r2SCAN predicts that K6SrF8 [R-3, rhombohedral] has a formation energy of -3.1 eV/atom.